First-principles data

crystal  space group  theory  result
Sr3Co2Ga3  C2/m  r²SCAN  Sr 4d partial density of states at the Fermi level per eV per Sr atom 0.32; Co 3d partial density of states at the Fermi level per eV per Co atom 1.00; Ga 4s partial density of states at the Fermi level per eV per Ga atom 0.046; Ga 4p partial density of states at the Fermi level per eV per Ga atom 0.56
HoMgSn  I4/mmm  r²SCAN  Ho 5d partial density of states at the Fermi level per eV per Ho atom 0.58; Sn 5s partial density of states at the Fermi level per eV per Sn atom 0.010; Sn 5p partial density of states at the Fermi level per eV per Sn atom 0.22
Ti2VRh9  P4/mmm  r²SCAN  Ti 3d partial density of states at the Fermi level per eV per Ti atom 0.44; V 3d partial density of states at the Fermi level per eV per V atom 0.64; Rh 4d partial density of states at the Fermi level per eV per Rh atom 0.56
Ag6AuGe  Amm2  r²SCAN  Ag 4d partial density of states at the Fermi level per eV per Ag atom 0.045; Au 5d partial density of states at the Fermi level per eV per Au atom 0.089; Ge 4s partial density of states at the Fermi level per eV per Ge atom 0.081; Ge 4p partial density of states at the Fermi level per eV per Ge atom 0.54
La2AgGa  P4/mmm  r²SCAN  La 5d partial density of states at the Fermi level per eV per La atom 0.72; La 4f partial density of states at the Fermi level per eV per La atom 0.098; Ag 4d partial density of states at the Fermi level per eV per Ag atom 0.041; Ga 4s partial density of states at the Fermi level per eV per Ga atom 0.030; Ga 4p partial density of states at the Fermi level per eV per Ga atom 0.44
Mg3Ag2Au  P-3m1  r²SCAN  Ag 4d partial density of states at the Fermi level per eV per Ag atom 0.024; Au 5d partial density of states at the Fermi level per eV per Au atom 0.039
Hf2Mo3Si4  P21/c  r²SCAN  Hf 5d partial density of states at the Fermi level per eV per Hf atom 0.54; Mo 4d partial density of states at the Fermi level per eV per Mo atom 1.13; Si 3p partial density of states at the Fermi level per eV per Si atom 0.12
Zr4IrCu  P4/mmm  r²SCAN  Zr 4d partial density of states at the Fermi level per eV per Zr atom 0.53; Ir 5d partial density of states at the Fermi level per eV per Ir atom 0.71; Cu 3d partial density of states at the Fermi level per eV per Cu atom 0.11
CuZn2Ga8  P4/mmm  r²SCAN  Cu 3d partial density of states at the Fermi level per eV per Cu atom 0.13; Zn 3d partial density of states at the Fermi level per eV per Zn atom 0.011; Ga 4s partial density of states at the Fermi level per eV per Ga atom 0.12; Ga 4p partial density of states at the Fermi level per eV per Ga atom 0.27
CaSc3Se4  P4/mmm  r²SCAN  Ca 3d partial density of states at the Fermi level per eV per Ca atom 0.18; Sc 3d partial density of states at the Fermi level per eV per Sc atom 1.16; Se 4p partial density of states at the Fermi level per eV per Se atom 0.059
Bi12AlO20  I23  r²SCAN  Bi 6s partial density of states at the Fermi level per eV per Bi atom 0.16; Bi 6p partial density of states at the Fermi level per eV per Bi atom 0.060; Al 3p partial density of states at the Fermi level per eV per Al atom 0.017; O 2p partial density of states at the Fermi level per eV per O atom 0.49
LaMgAuZn2  Imm2  r²SCAN  La 5d partial density of states at the Fermi level per eV per La atom 1.13; La 4f partial density of states at the Fermi level per eV per La atom 0.13; Au 5d partial density of states at the Fermi level per eV per Au atom 0.065; Zn 3d partial density of states at the Fermi level per eV per Zn atom 0.007
BaMg6Ga2  P4/mmm  r²SCAN  Ba 5d partial density of states at the Fermi level per eV per Ba atom 0.51; Ga 4s partial density of states at the Fermi level per eV per Ga atom 0.071; Ga 4p partial density of states at the Fermi level per eV per Ga atom 0.55
EuCo2Ga3  Cmcm  r²SCAN  Eu 5d partial density of states at the Fermi level per eV per Eu atom 0.45; Eu 4f partial density of states at the Fermi level per eV per Eu atom 0.69; Co 3d partial density of states at the Fermi level per eV per Co atom 0.82; Ga 4s partial density of states at the Fermi level per eV per Ga atom 0.024; Ga 4p partial density of states at the Fermi level per eV per Ga atom 0.27
Ca6PdIn3  P21/m  r²SCAN  Ca 3d partial density of states at the Fermi level per eV per Ca atom 0.37; Pd 4d partial density of states at the Fermi level per eV per Pd atom 0.051; In 5s partial density of states at the Fermi level per eV per In atom 0.026; In 5p partial density of states at the Fermi level per eV per In atom 0.42
BaNiAl4  Pmma  r²SCAN  Ba 5d partial density of states at the Fermi level per eV per Ba atom 0.36; Ni 3d partial density of states at the Fermi level per eV per Ni atom 0.25; Al 3p partial density of states at the Fermi level per eV per Al atom 0.21
Tl5AmS4  C2/m  r2SCAN+rVV10  Tl 6s partial density of states at the Fermi level per eV per Tl atom 0.005; Tl 6p partial density of states at the Fermi level per eV per Tl atom 0.016; Am 6d partial density of states at the Fermi level per eV per Am atom 0.016; Am 5f partial density of states at the Fermi level per eV per Am atom 1.37; S 3p partial density of states at the Fermi level per eV per S atom 0.11
La2Mg4RuCu  Amm2  r²SCAN  La 5d partial density of states at the Fermi level per eV per La atom 1.15; La 4f partial density of states at the Fermi level per eV per La atom 0.12; Ru 4d partial density of states at the Fermi level per eV per Ru atom 0.66; Cu 3d partial density of states at the Fermi level per eV per Cu atom 0.075
KMo3Te3  P63/m  r2SCAN+rVV10  Mo 4d partial density of states at the Fermi level per eV per Mo atom 0.23; Te 5s partial density of states at the Fermi level per eV per Te atom 0.001; Te 5p partial density of states at the Fermi level per eV per Te atom 0.044
YIn2GeTe4  P2/m  r2SCAN+rVV10  Te 5p partial density of states at the Fermi level per eV per Te atom 0.28
Y3Ir2Si2  Cmcm  r²SCAN  Y 4d partial density of states at the Fermi level per eV per Y atom 0.57; Ir 5d partial density of states at the Fermi level per eV per Ir atom 0.27; Si 3p partial density of states at the Fermi level per eV per Si atom 0.23
Sr2PdCuIn4  Amm2  r²SCAN  Sr 4d partial density of states at the Fermi level per eV per Sr atom 0.36; Pd 4d partial density of states at the Fermi level per eV per Pd atom 0.14; Cu 3d partial density of states at the Fermi level per eV per Cu atom 0.076; In 5s partial density of states at the Fermi level per eV per In atom 0.072; In 5p partial density of states at the Fermi level per eV per In atom 0.41
FeIr3  Imm2  r²SCAN  Fe 3d partial density of states at the Fermi level per eV per Fe atom 0.50; Ir 5d partial density of states at the Fermi level per eV per Ir atom 0.59
Fe2Pt8Cu  C2/m  r²SCAN  Fe 3d partial density of states at the Fermi level per eV per Fe atom 0.69; Pt 5d partial density of states at the Fermi level per eV per Pt atom 0.65; Cu 3d partial density of states at the Fermi level per eV per Cu atom 0.25